Computed values

At the PBEsol on HSE06 geometries level, technetium substituting for zirconium (TcZr) in monoclinic ZrO2 [P2_1/c, no. 14] (charge +2, spin 1/2, about C1 symmetry, nucleus: Tc with 7 O at 1.81 to 2.34 Å, part of the defect and with the most spin) (remark: not checked against measurements) shows a ⁹⁹Tc nuclear quadrupole coupling constant (NQCC), eQV_zz/h of 59.3 MHz.